Calculated properties

| Compound | Space group | System | Method | Theoretical band-gap energy [eV] |
|---|---|---|---|---|
| AlB2N3 | C2/m | pressure: 1.5 GPa | GLLB-SC | 5.35 |